Calculated properties

1. Ru(0001) with a quarter monolayer of atomic oxygen adsorbed at hcp hollows in a (2×2) arrangement, N atom (bonded to 2 C, and to Ru of the surface) of intact adsorbed imidazole, adsorbate coverage of 0.99 per nm²: r2SCAN ΔSCF on r2SCAN+rVV10 geometries (remark: its lab check passed, but had no case like this) core-level N 1s binding energy (from the Fermi level, calibrated to one measured line) 399.48 eV
2. gaseous tris(dimethylamido)gallium (Ga(NMe2)3), N atom (bonded to 2 C and Ga; one of 3 alike), isolated molecule: HSE06 ΔSCF on r2SCAN+rVV10 geometries (remark: its lab check passed, but lacked some of these elements) core-level N 1s binding energy (from the vacuum level, calibrated to one measured line) 403.57 eV, core-level N 1s binding-energy shift (relative to N bonded to 3 H in gaseous NH3) -1.95 eV